Simulation summary

MgO (Fm-3m), vacancy of Mg next to a vacancy of O, charge +1, spin 1/2, about C4v symmetry, nucleus: Mg with 6 O at 2.06 to 2.15 Å, 2.15 Å from the atom with the most spin, mean of 4 alike; r2SCAN on HSE06 geometries (remark: the isotropic part lacks core polarization); isotropic part of the ²⁵Mg hyperfine tensor 2.01 MHz; ²⁵Mg axial hyperfine parameter b (A∥ = a + 2b) -0.15 MHz